{"compound": "SnCr2FeO6", "space_group": "R3", "method": "r2SCAN+rVV10", "net spin moment [μ_B/atom]": 0.20}